Simulation summary

1. Hf3C2N, film with its surfaces parallel to the (001) planes, about 14 Å thick, with Si for the outermost C: optB88-vdW theoretical bandgap energy 0.0 eV
2. orthorhombic In5AlAs6 in Pmm2: r²SCAN heat of formation -0.4 eV atom⁻¹
3. monoclinic ordered Ge0.25Si0.75 in Pm, point defect V(Si)^× (site 9 of 9), 24-atom cell, Ge-rich: SCAN (remark: doubtful: it includes the strain energy of another functional's geometry) E_f 3.3 eV
4. orthorhombic WSeTe in Pnma, nanosheet, 1 layer: PBE+D3(BJ) cleaving energy 0.6 J m-2
5. Ca3MgF8 in Pm-3m: GGA-PBEsol mean electronic dielectric constant ε∞ 2.296, long-wavelength index of refraction (isotropic average) 1.515, optical birefringence (extraordinary minus ordinary) 0.000
6. LiH in Fm-3m: GGA-PBEsol lattice parameter a 3.980 Å, density ρ 0.838 g/cm^3, mean NN distance 1.990 Å, shortest interatomic contact 1.990 Å [measured: a = 4.083 Å (fcc), density = 783 kg/m³ (298 K, 7Li isotope)]
7. rhombohedral Al2CTe in R3m: GGA-PBEsol lattice parameter a 3.611 Å, unit cell dimension c 20.05 Å
8. rhombohedral ordered In0.5Ga0.5S in R3m, nanosheet, 1 layer: rev-vdW-DF2 (remark: doubtful) E_vac − E_CBM 4.6 eV